Calculated properties

Ga6TeS2Se3 (P321, #150) by PBE+D3(BJ) -> reciprocal of the direction-averaged inverse hole effective mass 0.268 m₀, ΔH_mix relative to Ga2TeSe (P-6m2) and Ga2SSe (P-6m2) -5.756 meV per atom